DFT results

PET-OMat-S (machine-learned potential) predicts that the (001) surface of AgAl (Fd-3m) (10.0 Å film) has a surface energy σ of 0.93 J m⁻².

PBEsol predicts that a (100) slab of orthorhombic AgAl3 (Pmmn, #59) (5.8 Å thin film) has a surface energy σ of 1.04 J m⁻².

PBEsol gives the point defect Zn_Mg in tetragonal Mg2AgAlS4 (I-42m, #121) (1 out of 10) a calculated largest energy gap near the Fermi level of 2.293 eV and a calculated HOMO-LUMO energy gap ΔEHL of 2.293 eV.

r2SCAN predicts that the point defect Ge_Pd^× (site 2 of 3) in tetragonal Sr2Pd4Ge3Si (P-4m2, #115) (30-atom host supercell) has an average nearest-neighbor outward relaxation at the defect site of 0.050 angstrom and a greatest distance moved by any host atom of 0.073 angstrom.

r2SCAN gives a (100) slab of tetragonal Fe4CoPt3 (I4/mmm, #139) (9.4 Å thin film) a workfunction of 4.76 eV.

PBEsol predicts that orthorhombic NbPd2 (Immm, #71) has a formation energy from the elements of -0.46 eV/atom.

PBEsol gives the point defect Cu_As^× (next to 3 Cu) in hexagonal Sr2NiCuAs2 (P-6m2, #187) (24 atoms per supercell, pure elements as reference) (remark: doubtful) an energy of formation of 2.85 eV.

rVV10 gives a 2D form of rhombohedral In3Se4 (R-3m, #166) (1L nanosheet) a N(E) within ~0.2 eV of EF of 0.189 states/eV per atom.